Computed values

La2VNiO6 in R-3 / PBEsol (remark: not the ground state) / lowest optical phonon at the zone centre (negative if imaginary) 39.01 cm⁻¹
PbZnSn<sub>4</sub>S<sub>2</sub>Te<sub>4</sub> in Cm, no. 8 / PET-OMat-S (machine-learned potential) / shear modulus (Hill average) 9.60 GPa / Young's modulus (Hill average) 24.51 GPa / Poisson's ratio (Hill average) 0.277 / longitudinal speed of sound in a polycrystal 2.338 km/s / transverse speed of sound in a polycrystal 1.299 km/s / elastic Debye temperature 135.4 K